Simulation summary

Crystal & Symmetry & System & Functional & WF [eV] \\
\hline
hexagonal Sc₄InC₂S & P6̄m2, no. 187 & (112̄0)-oriented surface, 8.4 Å thick film & HSE06 hybrid DFT & 3.3 \\